Q: What does DFT (PBEsol) give for ZrZnGa2 in P4/mmm?
A: The bulk modulus is 114 GPa.

Task: estimate the DFT (PBEsol) result for TiMo2Ru3 in P4/mmm.
Answer: bulk modulus 278 GPa

Task: estimate the DFT (PBEsol) result for Nb2W3C2N3 in P3m1.
Answer: bulk modulus 371 GPa

Task: estimate the DFT (PBEsol) result for CdPb3S4 in Pm-3m.
Answer: bulk modulus 63 GPa